Simulation summary

θ-aluminum(III) oxide, N_O–N_O center by r²SCAN → metastable transition level above valence band (+2/+1) 1.02 eV, metastable transition level above valence band (+1/0) 0.30 eV, metastable transition level above valence band (0/-1) 3.45 eV, metastable transition level above valence band (-1/-2) 2.67 eV
polar orthorhombic hafnium(IV) oxide (Pca2_1), F_O–V_O center by PBE0 → metastable transition level above valence band (-1/-2) 5.76 eV, metastable transition level above valence band (-2/-3) 5.69 eV
3C-gallium monophosphide, Zn_Ga–H_i center by HSE → metastable transition level above valence band (-1/-2) 1.40 eV, metastable transition level below conduction band (-1/-2) 0.83 eV
beta-trisilicon tetranitride, Mg_Si–V_N center by HSE → metastable transition level above valence band (+1/0) 1.66 eV, metastable transition level below conduction band (+1/0) 4.12 eV, metastable transition level above valence band (0/-1) 0.96 eV, metastable transition level below conduction band (0/-1) 4.82 eV
α-quartz SiO2 (P3221), Mg on Si's site next to interstitial Cu by r²SCAN (remark: the host may rearrange around Mg_Si–Cu_i(-3); Mg_Si–Cu_i(-3) may not be converged; Mg_Si–Cu_i can rearrange into a lower defect) → metastable transition level above valence band (-2/-3) 6.26 eV
hexagonal gallium mononitride, C_N–V_Ga center by HSE (remark: C_N–v_Ga(0) can rearrange into a lower defect; C_N–v_Ga can rearrange into a lower defect) → metastable transition level above valence band (+1/0) 1.42 eV, metastable transition level below conduction band (+1/0) 1.77 eV, metastable transition level above valence band (0/-1) 2.86 eV, metastable transition level below conduction band (0/-1) 0.33 eV
monoclinic zirconium(IV) oxide, Cl_O–V_Zr center by HSE (remark: Cl_O–v_Zr(+1) can rearrange into a lower defect; the host may rearrange around Cl_O–v_Zr(+1); Cl_O–v_Zr(0) can rearrange into a lower defect; the host may rearrange around Cl_O–v_Zr(0); Cl_O–v_Zr can rearrange into a lower defect) → metastable transition level above valence band (+1/0) 1.51 eV, metastable transition level below conduction band (+1/0) 3.70 eV
HfZrO4 (Pc), Ta on Hf's site, an ordered alloy by HSE (remark: some electrons of Ta_Hf(-3) may be the host's own) → metastable transition level above valence band (-2/-3) 5.06 eV, metastable transition level below conduction band (-2/-3) 0.53 eV
wurtzite ZnO (P63mc), N on O's site next to interstitial H by HSE (remark: N_O–H_i(+4) may not be converged) → metastable transition level above valence band (+4/+3) 0.06 eV, metastable transition level below conduction band (+4/+3) 2.47 eV
wurtzite AlN (P63mc), Be on Al's site next to C on N's site by PBE0 → metastable transition level above valence band (+3/+2) 1.43 eV
red copper oxide (Pn-3m), Cl_O–Na_Cu center by HSE → metastable transition level above valence band (+1/0) 1.27 eV, metastable transition level below conduction band (+1/0) 0.76 eV
cubic yttrium sesquioxide (Ia-3), Hf_Y–N_O center by r²SCAN → metastable transition level above valence band (+4/+3) 0.14 eV, metastable transition level above valence band (+3/+2) 0.65 eV, metastable transition level above valence band (+2/+1) 0.47 eV
rutile tin(IV) oxide (P4_2/mnm), Al_Sn–N_O center by HSE (remark: the host may rearrange around Al_Sn–N_O(0)) → metastable transition level above valence band (+1/0) 1.88 eV, metastable transition level below conduction band (+1/0) 0.96 eV, metastable transition level above valence band (0/-1) 1.29 eV, metastable transition level below conduction band (0/-1) 1.55 eV
anatase TiO2 (I41/amd), Al on Ti's site next to Y on Ti's site by HSE → metastable transition level above valence band (0/-1) 1.41 eV, metastable transition level below conduction band (0/-1) 2.24 eV, metastable transition level above valence band (-1/-2) 1.12 eV, metastable transition level below conduction band (-1/-2) 2.53 eV
zinc-blende AlAs (F-43m), Be on Al's site next to a vacancy of As by r²SCAN → metastable transition level above valence band (+2/+1) 0.50 eV, metastable transition level above valence band (+1/0) 0.31 eV
zinc-blende gallium monoarsenide (F-43m), C_As–V_As center by r²SCAN → metastable transition level above valence band (+2/+1) 0.21 eV, metastable transition level above valence band (+1/0) -0.11 eV, metastable transition level above valence band (0/-1) 0.88 eV, metastable transition level above valence band (-1/-2) 0.89 eV
cubic diindium trioxide, C_O–Ge_In center by HSE (remark: the host may rearrange around C_O–Ge_In(+5); C_O–Ge_In(+5) may not be converged) → metastable transition level above valence band (+6/+5) 0.50 eV, metastable transition level below conduction band (+6/+5) 2.10 eV, metastable transition level above valence band (+5/+4) 1.81 eV, metastable transition level below conduction band (+5/+4) 0.80 eV
3C-carborundum (F-43m), O_C–O_C center by HSE → metastable transition level above valence band (+4/+3) 1.17 eV, metastable transition level below conduction band (+4/+3) 1.06 eV, metastable transition level above valence band (+3/+2) 0.27 eV, metastable transition level below conduction band (+3/+2) 1.96 eV
zircon-type hafnium(IV) silicate, F_O–V_Si center by HSE (remark: F_O–v_Si can rearrange into a lower defect) → metastable transition level above valence band (-1/-2) 2.53 eV, metastable transition level below conduction band (-1/-2) 4.71 eV, metastable transition level above valence band (-2/-3) 2.77 eV, metastable transition level below conduction band (-2/-3) 4.47 eV